Computed values

formula & space group & theory & cell volume per atom [Å³/atom] \\
\hline
ordered Si$_{0.25}$Ge$_{0.75}$S$_{2}$ & P1, no. 1 & r2SCAN+D3(BJ) & 23.9 \\